Simulation summary

r2SCAN+rVV10 run on Fr2PaI6 [Fm-3m] finished: average partial charge on francium by Bader partitioning = 0.85 e, average partial charge on protactinium by Bader partitioning = 2.09 e, average partial charge on iodine by Bader partitioning = -0.63 e